Calculated properties

HSE06 on r²SCAN geometries gives an In atom (bonded to 4 O at 2.03 to 2.08 Å) in amorphous In-Ga-O with In:Ga = 3:1 (defect-free, quenched sample 7) (remark: such values missed their lab check, which had only other elements; a learned potential made the glass) a QCC C_Q for In-115 of -256 MHz.
r²SCAN+rVV10 predicts that the (110) surface of rock salt (Fm-3m) ZnO (with water at a chemical potential of -1.0 eV from a free molecule's energy at 0 K, lowest termination found) (remark: this method missed its lab check) has an E_surf of 1.07 J m⁻².
r²SCAN-D4/SMD//B3LYP-D4 gives acetic acid-induced W–O scission in WO2(OH)-OWO2OH (a cluster mimicking WO3) in aqueous medium (3 further explicit waters, etchant at 1 mol/L, a path on which the metal first binds the new group) (remark: this method missed its lab check; the metal has fewer neighbors than in many solids, so may react far more easily than its film; the metal may hold too few waters; ωB97M-V's barriers on metals are below measured ones; forms with a further bridge, which can be much lower, were left out) an activation free energy at 25 °C (largest rise from the reactants or any earlier minimum) of 40.7 kJ/mol and a per-bond log10 TST rate (rate in s⁻¹) for 1 M etchant at T = 25 °C of 5.7.
DFT-HSE06 predicts that Te on O's site in alpha-Al2O3 (R-3c) (net spin 1 μB at charge +5 and 0 μB at charge +4, in a metastable form at charge +4) (remark: it has rearranged away from the named sites; an unsure charge correction; such barriers missed their lab check, and real ones can be far lower) has a classical hole capture barrier at charge +4 from the configuration coordinate diagram of 0.08 eV and a Marcus-theory energy barrier to hole capture, initial charge +4 of 0.07 eV.
rev-vdW-DF2//r²SCAN+rVV10 predicts that the reaction O-Zr(NMe2)3* + H2S → O-Zr(NMe2)2(SH)* + HNMe2 (co-reactant's ligand exchange; following O-H* + Zr(NMe2)4 → O-Zr(NMe2)3* + HNMe2; the grafted Zr is bonded to one O and one OH of the surface) on α-cristobalite SiO2(101) with 4.9 single silanols per nm² (1.63 nm² cell) (remark: not checked against measurements; the starting surface has a lower form) has an adsorption energy E_ads of the reactant (negative = exothermic) of -0.51 eV, an E_rxn (non-interacting reactants to non-interacting products) of -0.06 eV, a reaction energy from separated reactants to separated products at the most favorable site found of -0.46 eV, a ΔE_rxn from separated reactants to products still adsorbed on the surface of -1.00 eV and a gaseous product desorption energy of 0.94 eV.
ωB97M-V/SMD//B3LYP-D4 with no outer waters gives the aqueous conversion of [Mn(C2H5NO2)(OH)(H2O)4]²⁺ (octahedral, quintet, ligand bound by 1 carboxyl O, protonated at amine N) to [Mn(C2H5NO2)(OH)(H2O)3]²⁺ (octahedral, quintet, ligand bound by 2 carboxyl O, protonated at amine N) (balanced by liquid water; ligand, in any protonation state: glycinate) (remark: not checked against measurements) a standard Gibbs energy change (ΔG°, 25 °C) of 19.6 kJ/mol.
HSE06+D3(BJ) gives an O vacancy with added H near the interface of amorphous Al2O3 on SnO(001) (2.7 Å into the SnO from interface 1) (remark: one site in one model) a net spin moment of the cell at charge 0 of 1 Bohr magnetons, a H–Sn bond length, the shortest bond of the H atom, in charge state 0 of 2.026 Å, an IAO charge of the H atom, charge state 0 of -0.24 e and a largest local magnetic moment by Hirshfeld analysis, on Sn, charge state 0 of 0.23 Bohr magnetons.
PBEsol on r²SCAN+rVV10 geometries predicts that a free-standing rock-salt (Fm-3m) MgO(100) slab with 7 cation layers (3×3 cell, bare, doped with 1 Ba for Mg per 79 Å² cell, dopants in the outermost cation layer) (remark: not checked against measurements) has a solution energy (taking up rock-salt BaO and giving off rock-salt MgO) of -0.051 eV per Ba and a doping-induced change in the vacuum level difference (dopant-side surface minus opposite surface) of -1.30 eV.
PBEsol ΔSCF on HSE06 geometries gives an O atom (bonded to 1 H at 0.97 Å and 1 Si at 1.58 Å with an angle of 128°; bonded to the added H; 4.2 Å into the amorphous SiO2 from the interface) at an O vacancy with added H (charge +3; 4.6 Å into the amorphous SiO2 from the interface) in a stack of model 2 of an amorphous SiO2 film on amorphous InGaZnO4 (remark: atoms' shifts narrowly missed their lab check; one small model of the interface; includes a wider rearrangement of the stack; atoms move off their sites; the passivant doesn't stay bonded at the defect) a ΔBE (O 1s, same atom, with defect minus without) of 1.65 eV, an O 1s initial-state shift referenced to the same atom without the defect of 1.41 eV and a screening part of the defect-induced O 1s core-level shift (same atom, with vs. without the defect) of 0.24 eV.
B3LYP-D4/C-PCM with no outer waters predicts that [Ca(SO4)(H2O)7] (solvent: water) (square antiprismatic, singlet, ligand bound by 1 sulfuryl O; ligand, in any protonation state: sulfate) has a length of the O–H bond to the most positive H atom of 0.970 Å, an E_ZPE of 488.1 kJ/mol and a coordination number of the Ca center of 8.
HISS gives missing O atom with N added, near the boundary of amorphous ZrO2 on amorphous Al2O3 (0.1 Å into the amorphous Al2O3 from interface 1) (remark: one site in one model; the defect moves or rebonds away from this site; includes a wider rearrangement of the stack; an unsure charge correction; its depth differs with its charge; the same calculation in HSE06 missed its lab check) a (+5/+2) charge transition level above the a-ZrO2 VBM of 2.53 eV.
ωB97M-V/SMD//B3LYP-D4 gives the wet-etch step cleaving the Ge-H bond of GeH2(SiH3)-H (SiGe cluster model) with F⁻ and NH4⁺ in water (3 further explicit waters, etchant at 1 mol/L, its parts already together, direct path with no adduct) (remark: this method missed its lab check) a ΔGRC relative to isolated reactants (T = 25 °C) of 33.0 kJ/mol, a ΔGTS relative to the free reactants at 25 °C (Ge–F formed, Ge–H broken, H transferred) of 144.3 kJ/mol and a ΔG of the product complex vs. separated reactants (25 °C) of 44.1 kJ/mol.